The (10-12) surface of Sc5Si3 in P63/mcm was studied in r2SCAN, where its E_vac − EF equals 3.7 eV. Within r2SCAN, the (210) surface of V6GeSi in Pm-3 is found to have an E_vac − EF of 4.2 eV. YNiGa4 (150) in No. 63 (NSP calculation) was studied in r2SCAN, where its E_vac − EF equals 4.2 eV. Sc6Cu2O (110) in No. 14 was studied in r2SCAN, where its E_vac − EF equals 3.2 eV. ZrPtCu4 (100) in No. 216 was studied in r2SCAN+rVV10, where its E_vac − EF equals 4.9 eV. Within PBEsol, NaCl-type DyP (100) is found to have an E_vac − EF of 4.2 eV. Zr2NiAs2 (10-14) in No. 194 (NSP calculation) was studied in r2SCAN+rVV10, where its E_vac − EF equals 4.1 eV. Within r2SCAN, Fe2Co3Ga (11-20) in No. 164 is found to have an E_vac − EF of 4.8 eV. Within r2SCAN+rVV10, Sr3Ir (041) in No. 63 is found to have an E_vac − EF of 2.8 eV. Within r2SCAN, PbZr2O2 (001) in No. 139 is found to have an E_vac − EF of 5.1 eV. Within r2SCAN, the (310) surface of Ba3InN in C2/m is found to have an E_vac − EF of 2.6 eV. Within r2SCAN, SrAu2In2 (013) in No. 62 is found to have an E_vac − EF of 3.6 eV. Within r2SCAN, Ti5Sn3O (10-12) in No. 193 is found to have an E_vac − EF of 4.2 eV. Within r2SCAN, h-ZrRuP (20-21) is found to have an E_vac − EF of 3.9 eV. The (311) surface of C15 TaV2 in Fd-3m was studied in r2SCAN, where its E_vac − EF equals 4.0 eV. Within r2SCAN, the (100) surface of Sc2GeS in I41/amd is found to have an E_vac − EF of 4.0 eV. The (121) surface of HgIn4Te3 in P2/c was studied in r2SCAN+rVV10, where its E_vac − EF equals 4.3 eV. The (110) surface of Mg6AuIn3 in P4/mmm was studied in r2SCAN, where its E_vac − EF equals 4.0 eV. Lu3Pd (110) in No. 62 was studied in r2SCAN, where its E_vac − EF equals 3.5 eV. Within r2SCAN, Sc6IrAg5 (110) in No. 65 is found to have an E_vac − EF of 3.3 eV. Within r2SCAN+rVV10, Y3SiS2 (103) in No. 71 is found to have an E_vac − EF of 3.0 eV. Within r2SCAN, Li2CuIn2 (01-12) in No. 166 is found to have an E_vac − EF of 3.4 eV. BaPt2SnSb (11-2) in No. 11 was studied in r2SCAN, where its E_vac − EF equals 3.6 eV. Within r2SCAN+rVV10, Zr2Ag3 (001) in No. 129 is found to have an E_vac − EF of 4.5 eV. LiMg2Ag2 (130) in No. 63 was studied in r2SCAN, where its E_vac − EF equals 3.3 eV. The (001) surface of Mn3Co in Cmcm was studied in r2SCAN, where its E_vac − EF equals 4.6 eV. Within LDA, TiS (11-20) in No. 187 is found to have an E_vac − EF of 3.9 eV. Within r2SCAN, Ir2AlGe2 (01-11) in No. 164 is found to have an E_vac − EF of 4.7 eV. Bi3TeS6 (100) in No. 11 was studied in LDA, where its E_vac − EF equals 4.4 eV. The (110) surface of CuCdIn4 in P4/mcc was studied in r2SCAN, where its E_vac − EF equals 4.3 eV. CdI2-type GeTe2 (11-21) was studied in r2SCAN+rVV10, where its E_vac − EF equals 4.9 eV. CaIrSn2 (010) in No. 63 was studied in r2SCAN, where its E_vac − EF equals 3.0 eV.